DFT results

DFT (r2SCAN) predicts that BaRh2Si9 in C2/c has a lattice thermal conductivity κ_a at 300 K from r2SCAN BTE calculations of 6.40 W m-1 K-1, a phonon thermal conductivity along b at 300 K from r²SCAN Boltzmann transport calculations of 3.73 W m-1 K-1, a κ_L along c at 300 K (r2SCAN-BTE) of 7.15 W m-1 K-1, a mean free path above which phonons carry half of the heat at 300 K (Boltzmann transport, r²SCAN) of 87.2 nm, an average lattice thermal conductivity κ_L at 300 K without isotope scattering (Boltzmann transport equation, r2SCAN) of 5.81 W m-1 K-1 and a relative weight of four-phonon processes in the scattering of heat-conducting phonons at 300 K (r2SCAN Boltzmann transport) of 5.0 %.
hybrid DFT (HSE06) gives KLiO in Cmce a calculated bandgap of 4.1 eV.